First-principles data

| compound | case | functional | remark | enthalpy of mixing from the two-dimensional end members GeSb2Te4 and SnSb2Te4 of the same structure type [meV per atom] |
|---|---|---|---|---|
| SnGe2Sb6Te12 | 2D sheet | PET-OMat-S (machine-learned potential) | doubtful: the cell and its end members may not have kept one structure | 1.192 |